At the MEAM (force field) level, Co5Ni (P-62m) shows a bulk modulus K of 201 GPa. According to r²SCAN+D3(BJ), H₈N₂IBr (#99) has a bulk modulus K of 14 GPa.